With optB88-vdW//rev-vdW-DF2, we obtain for SiH/Si-terminated Mo3Si(110) with an O precoverage of 5.9 nm⁻² (1.35 nm² surface supercell) (remark: the same calculation in rev-vdW-DF2 missed its lab check on clean surfaces) an E_f (vs. SiH4(g), H2(g)) of -0.38 eV. Calculations on CNH2 on the (001) face of Al/Cu-terminated η2-CuAl in the b < c < a setting with optB88-vdW//rev-vdW-DF2 (remark: the same calculation in rev-vdW-DF2 missed its lab check) yield a ΔEf (vs. CH4(g), NH3(g), H2(g)) of 1.90 eV. Calculations on Ru(acac)2 adsorbed on Al-terminated RuAl(100) precovered with 13.6 O per nm² (1.61 nm² cell, acac: acetylacetonate) with r2SCAN+rVV10//rev-vdW-DF2 (remark: the same calculation in rev-vdW-DF2 missed its lab check on clean surfaces; the surface itself rearranges; the layer rearranges into a lower form than its reference; an adsorbed state may be short-lived; the layer has a lower arrangement that the search missed; the search may have missed a lower arrangement of the layer; may include a further rebuilding of the surface) yield a formation energy w.r.t. Ru(s) + CH4(g) + H2O(g) + H2(g) of 11.28 eV. With r2SCAN, we obtain for Ga-vacancy defect near the interface of a pseudomorphically strained Al0.25Ga0.75N epilayer on GaN(0001) (6.2 Å from interface 1 on the GaN side, GaN (0001) (Ga face) meets Al0.25Ga0.75N, 4 N bonded site, EF − E_VBM(GaN) = 0, elemental reference α-Ga) (remark: one site in one model; the defect moves or rebonds away from this site; not checked against measurements) a defect formation energy in charge state +4 of 7.49 eV, a defect formation energy in charge state +3 of 7.09 eV and a defect formation energy in charge state +2 of 7.42 eV. Calculations on self-trapped holes (a peroxide at charge +2) in amorphous In-Zn oxide (In:Zn = 5:1) (arithmetic mean over sites at the VB maximum, EC − EF = 0, reference: pristine film) with DD-PBE0 (remark: a learned potential made the glass; not checked against measurements, and a related check on crystals missed) yield a formation energy in charge state +2 of 2.40 eV. Calculations on interstitial H near the interface of GeO2 on Ge(110) (0.9 Å into the amorphous GeO2 from interface 2, bonded to 1 O at charge +1, bonded to 1 O at charge -1, Fermi level at the VBM of Ge, against H2 molecules) with r2SCAN (remark: one site in one model; the H stays a proton, with its electrons on the stack's own atoms; not checked against measurements) yield a defect formation energy in charge state 0 of 0.59 eV. With HSE06, we obtain for a Si vacancy near the interface of Si4O5N2 on Si(001) (3.4 Å into the Si from interface 1, at a site bonded to 4 Si, Fermi level at the VBM of Si, against Si) (remark: one site in one model; a nearby site is lower; a lower state of another sort isn't counted; not checked against measurements) a defect formation energy in charge state +2 of 4.39 eV, a defect formation energy in charge state +1 of 4.25 eV and a defect formation energy in charge state -1 of 5.06 eV. With HSE06, we obtain for interstitial O near the interface of amorphous Al2O3 on amorphous InGaZnO4 (3.0 Å into the amorphous InGaZnO4 from interface 2, bonded to 1 In + 1 O + 1 Zn at charge 0, bonded to 1 Al + 2 In + 1 Zn at charge -2, Fermi level at the VBM of amorphous InGaZnO4, against O2 molecules) (remark: one site in one model; not converged with the cell's size; its depth differs with its charge; not checked against measurements) a defect formation energy in charge state -1 of 2.91 eV. Calculations on interstitial Si near the interface of HfO2/SiO2 on Si(001) (0.4 Å into the amorphous SiO2 from interface 2, the first interface of SiO2 with HfO2, bonded to 3 O + 1 Si at charge +2, bonded to 3 O + 1 Si at charge 0, Fermi level at the VBM of Si, against Si) with r2SCAN (remark: one site in one model; not converged with the cell's size; not checked against measurements) yield a defect formation energy in charge state 0 of 2.71 eV. Calculations on O adatom on Rh(111) precovered with 3.0 CHC per nm² (1.01 nm² surface supercell) with RPBE//rev-vdW-DF2 (remark: the same calculation in rev-vdW-DF2 missed its lab check on clean surfaces) yield an E_f (vs. H2O(g), H2(g)) of 0.79 eV and an adsorption energy penalty vs. the clean surface (positive = weaker binding) of 0.18 eV. Calculations on interstitial oxygen near the Si(001)/SiO2 interface (model 2) (5.7 Å into the amorphous SiO2 from interface 2, bonded to 1 O + 1 Si at charge 0, bonded to 2 Si at charge -2, Fermi level at the VBM of Si, against O2 molecules) with HSE06 (remark: one site in one model; not checked against measurements) yield a defect formation energy in charge state 0 of 1.61 eV, a defect formation energy in charge state -1 of 2.60 eV and a defect formation energy in charge state -2 of 2.99 eV. With r2SCAN+rVV10//rev-vdW-DF2, we obtain for adsorbed SiH2I on the Si-terminated (111) surface of C54-phase TiSi2 at a C6H6 precoverage of 1.7 nm⁻² (1.82 nm² surface supercell) (remark: the same calculation in rev-vdW-DF2 missed its lab check on clean surfaces) a ΔEf (vs. SiH4(g), HI(g), H2(g)) of -1.59 eV. With r2SCAN+rVV10//rev-vdW-DF2, we obtain for SiH2I on the Co/Si-terminated (100) surface of CoSi at an initial CH2CHCH2 coverage of 3.4 nm⁻² (1.17 nm² surface supercell) (remark: the same calculation in rev-vdW-DF2 missed its lab check on clean surfaces; the layer rearranges into a higher form than its reference, and a lower one may exist; the slab's lower magnetic state isn't used) a ΔEf (vs. SiH4(g), HI(g), H2(g)) of -2.52 eV and an adsorption energy penalty vs. the clean surface (positive = weaker binding) of 0.50 eV. With HSE06 (relaxed in HSE06), we obtain for low-density amorphous InGaZnO4 (mass density 4.75 g/cm³) containing an Cl_i defect (where at charge -1 it settles as chloride, Cl forming a 2.60 Å bond to In and a 2.71 Å bond to Zn, Fermi level at the bottom of the conduction band, ½Cl2 as the reference state) (remark: a learned potential made the glass; not checked against measurements; one site in one model) a formation energy in charge state -1 of -1.51 eV. Calculations on a vacant Ge site near the interface between a SiO2 layer and the underlying Si0.75Ge0.25(001) held at the in-plane lattice constant of Si (interface 1, 2.1 Å on the Si0.75Ge0.25 side, 1 Ge + 3 Si coordination at the site, EF = EV of Si0.75Ge0.25, vs. Ge) with r2SCAN (remark: one site in one model; the defect moves or rebonds away from this site; includes a wider rearrangement of the stack; its rebonding leaves an atom further out short of a bond; not checked against measurements) yield a defect formation energy in charge state +1 of 2.29 eV and a defect formation energy in charge state -1 of 2.11 eV. Calculations on Co(CH2CHCH) adsorbed on Co/Si-terminated CoSi2(110) with RPBE//rev-vdW-DF2 (remark: the same calculation in rev-vdW-DF2 missed its lab check; some starts fell apart, so it may be short-lived) yield a formation energy w.r.t. Co(s) + CH4(g) + H2(g) of 2.82 eV.